Calculated properties

## kieserite-type MgSeO4·H2O in C2/c, monoclinic
r2SCAN meta-GGA results
single-crystal elastic constant C46: 6.0 GPa